Computed values

Crystal & Symmetry & Method & Mean separation ⟨d⟩ between oxygen and its 4 closest neighbors [Å] \\
\hline
Y4O & C2/c & r2SCAN & 2.194 \\